Computed values

* (11-20)-oriented C40 Si2V surface, 9.8 Å film: rMS-RPBEl N(E) within ~0.2 eV of EF 0.586 states/eV per atom
* tetragonal Ge2MgSc2 [P4/mbm, #127]: DFT-HSE06 N(E) within ~0.2 eV of EF 0.223 states/eV per atom
* (100)-oriented tetragonal AuBaSiZn2 surface [I4mm, #107], 8.8 Å film: DFT (LDA) N(E) within ~0.2 eV of EF 0.471 states/eV per atom
* Nb3WMo6 [P21/m], (010) surface, 4.5 Å film: DFT-r2SCAN N(E) within ~0.2 eV of EF 1.248 states/eV per atom
* Hf4Ru3Ir, (100) film, about 11 Å thick ({110} on the underlying cubic axes), with Pt for the outermost Ru: DFT-PBEsol N(E) within ~0.2 eV of EF 0.429 states/eV per atom
* (100)-oriented orthorhombic MoTaW5 surface [Fmm2, #42], 7.9 Å film: HISS N(E) within ~0.2 eV of EF 0.556 states/eV per atom
* (10-10)-oriented rhombohedral Au2SbSn surface [R-3m, #166], 11.7 Å film: DFT-r2SCAN (remark: doubtful) N(E) within ~0.2 eV of EF 0.370 states/eV per atom
* Co6Ga5Al [Cmmm], (010) surface, 18.1 Å film: DFT-PBEsol N(E) within ~0.2 eV of EF 0.553 states/eV per atom
* monoclinic In3Rh7 [C2/m, #12]: DFT-HSE06 N(E) within ~0.2 eV of EF 0.619 states/eV per atom
* tetragonal Sc2SnZn2 [P4/mbm, #127]: DFT-HSE06 (remark: doubtful) N(E) within ~0.2 eV of EF 0.323 states/eV per atom
* NRhZr3, thin film exposing the (110) face, about 9 Å thick (on the ordered crystal's own axes): DFT-PBEsol N(E) within ~0.2 eV of EF 0.848 states/eV per atom
* (100)-oriented tetragonal Cu4Pt3 surface [I4/mmm, #139], 6.8 Å film: DFT-HSE06 N(E) within ~0.2 eV of EF 0.354 states/eV per atom
* tetragonal Pt8V [I4/mmm, #139]: r2SCAN+D3(BJ)-ATM+SOC N(E) within ~0.2 eV of EF 1.005 states/eV per atom
* (100)-oriented orthorhombic CMoN2Nb3 surface [Immm, #71], 10.9 Å film: HISS N(E) within ~0.2 eV of EF 0.300 states/eV per atom
* trigonal Ag2In2MgSr [P-3m1, #164]: N12 N(E) within ~0.2 eV of EF 0.434 states/eV per atom
* (100)-oriented orthorhombic CHf3N2Nb surface [Imm2, #44], 11.1 Å film: DFT-HSE06 N(E) within ~0.2 eV of EF 0.389 states/eV per atom
* ScTiSnN [P63mc]: DFT (LDA) N(E) within ~0.2 eV of EF 0.498 states/eV per atom
* (10-10)-oriented hexagonal Ga3PdRh2Sc3 surface [P-62m, #189], 18.6 Å film: DFT-r2SCAN (remark: doubtful) N(E) within ~0.2 eV of EF 0.656 states/eV per atom
* (001)-oriented tetragonal GeHfTa surface [P4/nmm, #129], 14.8 Å film: DFT-PBEsol N(E) within ~0.2 eV of EF 1.044 states/eV per atom
* (101)-oriented tetragonal AgAuIn4 surface [P4/mmm, #123], 15.1 Å film: DFT (LDA) N(E) within ~0.2 eV of EF 0.437 states/eV per atom
* (100)-oriented tetragonal Rh3Ru surface [I4/mmm, #139], 9.4 Å film: vdW-DF3-opt2 (remark: doubtful) N(E) within ~0.2 eV of EF 1.328 states/eV per atom
* (010)-oriented monoclinic CoSiTi surface [P2_1/m, #11], 5.5 Å film: DFT-HSE06 N(E) within ~0.2 eV of EF 0.525 states/eV per atom
* (11-20)-oriented hexagonal OSc3 surface [P6_322, #182], 13.9 Å film: DFT-PBEsol N(E) within ~0.2 eV of EF 1.327 states/eV per atom
* B6MgSc2, thin film exposing the (10-10) face, about 14 Å thick ({11-20} on the underlying hexagonal axes): DFT (LDA) N(E) within ~0.2 eV of EF 0.240 states/eV per atom